First-principles data

1. Cs3Li2F5 (Amm2): DFT (r2SCAN) net magnetic moment μ 0.00 μB per atom
2. CsCu<sub>3</sub>TiS<sub>4</sub> (Pma2): DFT (PBE) net magnetic moment μ 0.00 μB per atom
3. BaAlBO<sub>4</sub> (R3): DFT (r2SCAN) net magnetic moment μ 0.00 μB per atom
4. Y<sub>4</sub>Fe<sub>3</sub>C<sub>3</sub> (P-43n): DFT (r2SCAN) net magnetic moment μ 0.00 μB per atom